## metallic rhodium (Fm-3m), atomic F_ads on the (111) face, unreconstructed vicinal (332), close-packed B-type steps (triangular microfacet), terrace width 12.3 Å, one F per 8.0 Å of step length, F at a step site bound to 1 step-edge Rh
PBEsol results
height above the unrelaxed step edge: 1.59 Å
offset from the unrelaxed step edge towards the lower terrace: 0.90 Å
shortest F-Rh distance: 1.91 Å